Crystal  Space group  System  Method  Remark  Result
(1 0 0)-oriented orthorhombic Ga5P2AsSb2 surface  Imm2  8.1 Å slab  HSE  -  avg. NN distance r_NN 2.433 Å; slab thickness d between the centres of the outermost atoms 7.354 Å; shortest interatomic distance d_min 2.334 Å
hexagonal Ga2Ti6C  P-62m  H(i) (q = 0) defect, 27-atom host supercell, chemical potentials taken from the elemental phases  r²SCAN  -  E_form -0.68 eV
(0 0 1)-oriented orthorhombic CoZrGe surface  Pnma  14.3 Å slab  PET-OMat-S (machine-learned potential)  -  surface energy σ 2.11 J/m^2
monoclinic Be2Si2SbAs3  C2  -  r²SCAN  -  length of lattice vector a 12.21 Å; b-axis length 5.461 Å; cell length c 5.466 Å; crystallographic density D_x 4.299 g cm⁻³; avg. NN distance r_NN 2.310 Å; average bond length from Sb to its 4 closest atoms 2.482 Å
(1 0 0)-oriented tetragonal Al2AuZr2 surface  P4/mbm  9.8 Å slab  r2SCAN+SOC  doubtful: it includes the strain energy of another functional's geometry  surface energy σ 1.90 J/m^2
Mn2GaGe  I4mm  (110) surface, 7.7 Å film  r²SCAN  -  theoretical bandgap 0.00 eV
(0 0 1)-oriented triclinic Al2ZnAu8 surface  P-1  13.2 Å slab  HSE  doubtful: it includes the strain energy of another functional's geometry  surface energy σ 0.97 J/m^2
monoclinic PtSn4S8Se2  Cm  sheet, N = 2 layers  r2SCAN+D3(BJ)  -  theoretical bandgap 1.51 eV
trigonal ordered Sc0.5Al0.5N  P3m1  In(Al) defect (site 1 of 2), substituted fraction x = 1/8  HSE  -  theoretical largest spacing between adjacent energy levels near the Fermi level 4.428 eV; theoretical electronic gap between occupied and empty levels 4.428 eV
ZrWO4  I41/amd  Ta substituting for Zr, 1 in 4  GGA-PBEsol  -  density of states within about 0.4 eV of the Fermi energy 0.786 states/eV per atom
triclinic NbTa2Hf3C6  P-1  Nb(Hf) (q = 0) defect (site 1 of 2), 24-atom host supercell, chemical potentials taken from the elemental phases  MS-B86bl  doubtful: it includes the strain energy of another functional's geometry  E_form 1.00 eV
Sn2ZnY  -  (100) film, thickness of about 9 Å, with substitution of the outermost Sn by Ge  HISS  -  density of states within about 0.2 eV of the Fermi energy 0.331 states/eV per atom
monoclinic GaInPAs  P2  Cd(In) defect (site 1 of 2), substituted fraction x = 1/6  HSE  -  theoretical largest spacing between adjacent energy levels near the Fermi level 1.066 eV; theoretical electronic gap between occupied and empty levels 0.000 eV
Ca3MnGa3Ge2  -  (10-10) film, about 12 Å thick (on the ordered crystal's own axes), with Y for the outermost Ca  HSE  -  work function Φ 3.09 eV
rhombohedral ordered Ge0.125Si0.875  R-3m  Mg(Si) defect (next to 6 Si), substituted fraction x = 1/28  PET-OMat-S (machine-learned potential)  -  ΔE_sub 0.09 eV
WCo5  P-62m  (10-10) surface, 3.8 Å film  MACE-MPA-0 (machine-learned potential)  -  surface energy σ 2.82 J/m^2
orthorhombic Co4Ir2VTa3  Amm2  -  SCAN+rVV10  doubtful: it includes the strain energy of another functional's geometry  mixing energy relative to Ta2IrCo2 and V2IrCo2 in the P4/mbm structure 16.33 meV atom⁻¹
(0 0 1)-oriented orthorhombic NiNbB2 surface  Pnma  8.1 Å slab  r²SCAN  -  theoretical bandgap 0.00 eV
(1 0 1)-oriented tetragonal PtCoZr4 surface  P4/mcc  6.2 Å slab  r²SCAN  -  avg. NN distance r_NN 2.603 Å; slab thickness d between the centres of the outermost atoms 4.669 Å; shortest interatomic distance d_min 2.520 Å
monoclinic Zr2ScMg3  C2/m  -  optB88-vdW  -  density of states within about 0.4 eV of the Fermi energy 0.928 states/eV per atom
tetragonal AlZr4As  P4/mcc  V(As) (q = 0) defect, 24-atom host supercell, chemical potentials taken from the elemental phases  PET-OMAD-S (machine-learned potential)  -  E_form 2.94 eV
ReO3  P6/mmm  (10-10) surface, 12.3 Å film  HSE  doubtful: it includes the strain energy of another functional's geometry  surface energy σ 1.07 J/m^2
ScMn2Al4  I4/mmm  -  GGA-PBEsol  -  magnetic moment per atom 0.46 μB per atom
tetragonal Pd4La2As3Te  P-4m2  -  HSE  -  formation enthalpy -1.07 eV/atom